Calculated properties

Calculations on cubic TcScCaH6 (space group F-43m) with r²SCAN yield a total magnetic moment per atom of 0.00 μB/atom.
With r²SCAN, we obtain for hexagonal Al2PtMg6 (space group P-62m) a V/N of 19.4 Å^3/atom.
Calculations on KTlWO4 (space group P-1) with r2SCAN+rVV10 yield a total magnetic moment per atom of 0.00 μB/atom.
Calculations on Sr2As (space group I4/mmm) with r2SCAN+rVV10 yield a highest Γ-point phonon frequency without LO–TO splitting of 158 cm⁻¹, a frequency of the lowest-lying optical mode of 57 cm⁻¹ and a Sr vibrational wavenumber (in phase with its own images) of 101 cm⁻¹.
With r2SCAN+rVV10, we obtain for hexagonal LaTlSe2 (space group P6_3/mmc) a calculated E_gap of 1.96 eV.
With r²SCAN, we obtain for trigonal Sn2Hf3ScB4 (space group P3m1) a calculated E_gap of 0.00 eV.
Calculations on cubic PdAs (space group Pm-3m) with r²SCAN yield a solar absorptivity of a planar surface of 31 %, a −ε′/ε″ (532 nm) of 0.12, a reflectance R at λ = 532 nm of 47 %, a luminous transmittance in daylight (10 nm film) of 36 % and a polarization contrast in reflectance at 532 nm of 0 points.
With r²SCAN, we obtain for O3-NaTiO2 (space group R-3m) (remark: the magnetic order is undecided) a highest magnetic moment on any atom of 0.67 μB, a net magnetization of 0.00 T, a Fermi-level spin polarization magnitude of 0.0 % and an energy advantage of parallel spin alignment over the best alternative arrangement of -2 meV per magnetic atom.
With r2SCAN+rVV10, we obtain for trigonal Mg2SrSb2 (space group P-3m1) a lowest zone-center optical phonon frequency of 78 cm⁻¹, a highest zone-centre phonon wavenumber with the longitudinal-optical (LO) correction of 265 cm⁻¹ and an average frequency of the IR-active modes of 139 cm⁻¹.
With r2SCAN+D4, we obtain for orthorhombic MoO3·H2O (space group Ama2) an E_form of -1.63 eV per atom. When H2MoO4 (P-1) is measured, the formation enthalpy is -1046 kJ/mol, or -1.5487 eV/atom (white form).
With r²SCAN, we obtain for SbBO4 (space group I-4) an E_form of -1.74 eV per atom.
Calculations on cubic RuVAs (space group F-43m) with r²SCAN yield a V/N of 15.8 Å^3/atom.
With a learned potential, on a structure that the potential relaxed and DFT didn't, we obtain for tetragonal Na2Ge2O5 (space group P4/nmm) a volume after relaxation with a machine-learning interatomic potential instead of DFT of 11.89 Å^3/atom, an E_f (MLIP energy and geometry, not DFT-relaxed) of -2.018 eV per atom and a machine-learned force field energy above the hull of competing phases (MLFF-optimised geometry, not optimised by DFT) of 45 meV atom⁻¹.
With HSE, we obtain for NiAs-type MgSe (space group P6_3/mmc) a V/N of 20.6 Å^3/atom.
Calculations on Sr2NbSbO6 (space group R-3) with r²SCAN yield a V/N of 14.3 Å^3/atom.
With r²SCAN, we obtain for BaMg2Ag2 (space group I4/mmm) a crystal density of 5.01 g/cm³, an energy above the convex hull of competing phases of 14 meV atom⁻¹, an E_coh of 2.45 eV per atom and a density of states at the Fermi energy of 0.50 per eV per atom.
Calculations on tetragonal Tl4KSe2I (space group I4/mcm) with r2SCAN+rVV10 yield a mh* along the heaviest direction of 0.53 m_0, a VB1–VB2 splitting at the VBM of 0.97 eV, a smallest vertical gap to the next band up among states near the conduction band edge of 0.53 eV and a smallest energy separation to the next band among states near the valence band maximum of 0.85 eV.
With HSE, we obtain for B1 CdSe a calculated min. direct gap of 1.80 eV. When CdSe (α, P63mc) is measured, the band gap is 1.74 eV (298 K).
With the Bethe-Salpeter equation (on r2SCAN's bands), we obtain for tetragonal Na4KCl5 (space group I4/m) a lowest singlet exciton binding energy from the Bethe–Salpeter equation of 1.026 eV, a splitting between the lowest singlet and the lowest bright exciton of 0.000 meV, a splitting between the lowest singlet and the first non-dark singlet of 0.000 meV, a first bright exciton's total oscillator strength of 4.08 per nm³, an oscillator strength f of the lowest-energy bright exciton, maximized over light polarization of 12.2 per nm³ and an E(S1) − E(T1) of 138.4 meV.
With GW (G₀W₀@r2SCAN), we obtain for RhSCl (space group F-43m) a calculated E_gap of 2.05 eV.
With G₀W₀@r2SCAN, we obtain for RbBiCl2F2 (space group Cmcm) (start: r²SCAN) a lowest direct Eg^QP (G0W0 from r2SCAN) of 6.71 eV and a direct QP gap minus fundamental QP gap (G_0W_0 from r2SCAN) of 0.38 eV.
With Boltzmann equation in PET-MAD, on a structure that the potential relaxed and DFT didn't, we obtain for monoclinic LaSBr (space group P2_1/c) (temperature: 300) a mean lattice thermal conductivity κL at room temperature (BTE, machine learning potential) of 1.52 W/m-K, a lattice contribution to the thermal conductivity at room temperature, maximum over all directions (Boltzmann transport, machine-learnt potential) of 1.75 W/m-K, a LTC in the most thermally resistive direction at room temperature from the phonon Boltzmann equation with MLIP force constants of 1.19 W/m-K, a κph anisotropy ratio (max/min, 300 K, MLFF + BTE) of 1.47, a mean lattice contribution to the thermal conductivity at room temperature with all elements monoisotopic (Boltzmann equation, machine-learnt potential) of 1.53 W/m-K and a MLIP-BTE average phonon linewidth normalized by frequency at room temperature of 2.6 %.
Calculations on rhombohedral CsSiBr3 (space group R3m) with r2SCAN+rVV10 yield a crystal density of 3.87 g/cm³, an energy above the convex hull of competing phases of 139 meV atom⁻¹ and an E_coh of 3.14 eV per atom.
Calculations on CaScNi2As2 (space group P63/mmc) with r²SCAN yield a total magnetic moment per atom of 0.00 μB/atom.
With r²SCAN, we obtain for BCT-ZnO a crystal density of 5.47 g/cm³, an energy above the convex hull of competing phases of 33 meV atom⁻¹ and an E_coh of 3.76 eV per atom. Measurements on ZnO (P63mc) find a cohesive energy of 728.18 kJ/mol (atomisation enthalpy at 298 K). Measurements on ZnO (hexagonal, P63mc) find a density of 5606 kg/m³ (293 K).
With r²SCAN, we obtain for cubic MoSI (space group F-43m) an energy above the convex hull of competing phases of -3 meV atom⁻¹.
With r²SCAN, we obtain for orthorhombic InLuPbS4 (space group Pnma) an optical dielectric constant calculated with r2SCAN of 8.20.
Calculations on monoclinic Sr2CO6Se (space group Pm) with Slack's formula on r2SCAN's elastic constants yield a phonon thermal conductivity at room temperature (Slack model) of 3.3 W/m-K.
Calculations on cubic SnHfBa2O6 (space group Fm-3m) (carriers: electrons) with a calculation of masses (PBEsol's bands fitted to HSE06's, without spin-orbit coupling) yield a HSE06 electron effective mass along the lightest direction of 0.37 m_0, a largest principal electron effective mass (HSE06) of 0.37 m_0, an n-type DOS effective mass md* at the HSE06 level of 0.36 m_0, an assured electron density-of-states effective mass (HSE06) of 0.36 m_0, an electron Fermi-surface complexity factor calculated with the HSE06 hybrid functional of 1.0 and an assured electron complexity factor (HSE06) of 1.0.
With r2SCAN+rVV10, we obtain for orthorhombic AuLi3S2 (space group Ibam) a maximum Brillouin figure of merit n⁷p²/(ρv) of 1116.7 10⁻⁹ m² s/kg, a pressure coefficient of the mean refractive index of 21.40 10⁻³ per GPa, a stress-optical constant C_max of 30.87 per TPa and a maximum M2 (longitudinal acoustic mode) of 67.9 10⁻¹⁵ s³/kg.
Calculations on rhombohedral CuLi (space group R-3m) with GGA-PBEsol yield a lowest principal resistivity ρ_min at room temperature (phonon scattering only) of 5.21 micro-ohm cm, a ρ_max/ρ_min over crystal directions of 2.14 and a resistivity of a square wire of width 8 nm at room temperature of 10.6 micro-ohm cm.
With GGA-PBEsol, we obtain for tetragonal CoAsO4 (space group I4_1md) an E_form of -1.18 eV per atom.